| formula | space group | system | theory | remark | ⁵³Cr isotropic hyperfine parameter a [MHz] | axial part (A∥ − A_iso)/2 of the ⁵³Cr hyperfine tensor [MHz] |
|---|---|---|---|---|---|---|
| HfZrO4 | Pc | Cr on Hf's site, polar orthorhombic phase, Hf and Zr in alternate (001) planes, charge -1, spin 3/2, about C1 symmetry, nucleus: Cr with 6 O at 1.94 to 2.21 Å, part of the defect and with the most spin | PBEsol on HSE06 geometries | transition-metal guests' couplings missed their lab check; the orbital term is left out, and may be large | 28.1 | 1.69 |